{"formula": "BeFeCoSi", "sg": "F-43m", "case": "(110) surface, 5.6 Å film", "xc": "DFT-LDA", "remark": "doubtful", "density of states within about 0.2 eV of the Fermi level [states/eV per atom]": 1.077}
{"formula": "orthorhombic HfTa2C3(001) surface", "sg": "Immm, no. 71", "case": "14.4 Å film", "xc": "r2SCAN meta-GGA", "density of states within about 0.2 eV of the Fermi level [states/eV per atom]": 0.276}